[r2SCAN meta-GGA] AgCrSe₂ (space group R3m): largest spin moment within a sphere = 2.93 μB [measured: ordered moment 2.55 μB (for Cr, powder neutron diffraction)]
[HSE06 hybrid DFT] K₂PuSe₃ (space group C2/m): theoretical least direct gap = 1.45 eV
[r2SCAN+rVV10 shifted to the HSE06 gap] RbPaTe₂Cl (space group P2₁/m): theoretical onset above band gap = 0.13 eV, onset of direct absorption at 10 per μm = 3.75 eV, direct absorption at 589 nm = 0.00 per μm, efficiency of an ideal solar cell 0.5 μm thick by direct absorption = 10.4 %
[r2SCAN meta-GGA] LaPd₂Ag (space group R-3m): theoretical band gap = 0.00 eV
[r2SCAN meta-GGA] ScHfNi4Ga2 (space group P-6m2): unscreened plasma energy of free electrons = 4.45 eV, least unscreened plasma energy over polarisations = 3.15 eV, lowest plasmon = 14.45 eV, plasmonic quality −ε1/ε2 at 633 nm = 0.08, sunlight absorbed by an opaque piece = 44 %, daylight through a 10 nm film = 34 %
[r2SCAN+rVV10] Po₂Se₃ (space group C2/m): mean Bader charge (Po) = 0.81 e, mean Bader charge (Se) = -0.54 e
[r2SCAN meta-GGA] ScNiBC (space group P4/nmm): reflectance (450 nm) = 46 %, reflectance (550 nm) = 48 %, reflectance (633 nm) = 49 %, reflectance (650 nm) = 49 %
[r2SCAN+rVV10] LiSO₃Br (space group C2/m): theoretical least direct gap = 4.00 eV